Calculated properties

When Ruddlesden-Popper Sr₂ZrO₄ (4 GPa) is calculated with MS2 (remark: doubtful), the electron effective mass m* is 0.51 m₀.
When Ca₂NF (P3̄m1, #164) is calculated with DFT (PBEsol), the electron effective mass m* is 0.36 m₀.
We ran DFT-LDA on vacancy-ordered double perovskite Rb₂TeCl₆ (-3.6% equibiaxial strain in (001), other strain components zero) and found that its electron effective mass m* is 0.40 m₀.
We ran mBJ on Ba₂NiWO₆ (Fm3̄m, #225) and found that its electron effective mass m* is 2.59 m₀.
When CsPbCl₂Br perovskite (P4/mmm, #123) (under uniaxial strain of -2% in the [100] direction) is calculated with DFT (PBEsol), the electron effective mass m* is 0.19 m₀.
When ZnAl2P2I2 (C2) is calculated with PW91, the electron effective mass m* is 0.46 m₀.
When 27R-SiC (R3m, #160) (+3% isotropic strain within the (0001) plane) is calculated with DFT-LDA, the electron effective mass m* is 0.36 m₀. Measurements on unstrained SiC (α, P63mc) find an electron mass of 0.6 m_e (averaged effective mass).
We ran rev-vdW-DF2 on BiBr₃ (P6₃22, #182) (-3% isotropic strain within the (0001) plane) and found that its electron effective mass m* is 0.57 m₀.